We ran DD-PBE0 on HSE06 geometries on an Al-for-Si substitution neighboring a F-for-O substitution (Al_Si–F_O) in alpha-quartz SiO2 (charge +1, spin 1/2, about C1 symmetry, nucleus: O with 1 Si at 1.63 Å and 1 Al at 1.70 Å, 2.62 Å from the atom with the most spin) (remark: HSE06, which gave the structure, may spread the hole too far) and found that its isotropic hyperfine parameter a for ¹⁷O is -26.5 MHz, its anisotropic ¹⁷O hyperfine coupling constant b (A∥ = a + 2b) is -50.0 MHz, its ¹⁷O nuclear quadrupole coupling e²Qq/h is 5.88 MHz and its spin-up minus spin-down electron count in the atom's Voronoi cell is 0.296 electrons. We ran HSE06 on interstitial N next to interstitial N in monoclinic HfO2 in P21/c (charge -1, spin 1/2, about Ci symmetry, nucleus: O with 4 Hf at 2.13 to 2.24 Å, 3.97 Å from the atom with the most spin, mean of 2 alike) and found that its isotropic hyperfine parameter a for ¹⁷O is -2.93 MHz, its anisotropic ¹⁷O hyperfine coupling constant b (A∥ = a + 2b) is -1.12 MHz, its ¹⁷O nuclear quadrupole coupling e²Qq/h is 0.57 MHz, its EFG asymmetry parameter η is 0.72, its spin-up minus spin-down electron count in the atom's Voronoi cell is 0.007 electrons and its spin-up minus spin-down p occupation in the atom's PAW sphere is 0.005 electrons. We ran r2SCAN on HSE06 geometries on C on Al's site next to a vacancy of Al in alpha-Al2O3 in R-3c (charge +1, spin 3/2, about C1 symmetry, nucleus: O with 4 Al at 1.87 to 2.01 Å, 6.79 Å from the atom with the most spin) (remark: a state with opposed spins is lower; the ground state is unsure; in a test radical the isotropic part was over 25% off the all-electron value) and found that its isotropic hyperfine parameter a for ¹⁷O is -10.0 MHz and its anisotropic ¹⁷O hyperfine coupling constant b (A∥ = a + 2b) is -7.92 MHz.